Simulation summary

thermal ALD of Ru on Ru(10-15) from Ru(acac)3, then O2, then H2 (doses: 10 Pa for 2 s then 100 Pa for 10 s then 100 Pa for 10 s, with 5 s purges, acac: acetylacetonate) was studied in a mean-field microkinetic model on RPBE//rev-vdW-DF2 (worse than guessing on published processes) (remark: this model missed its lab check; every site acts as a step edge in the model; the precursor already loosens a ligand as it lands; the model has no sink for the precursor's carbon, so any that stays limits growth; self-limited growth), where its net Ru gain per ALD cycle at a substrate temperature of 200 °C equals 0.40 atoms/nm².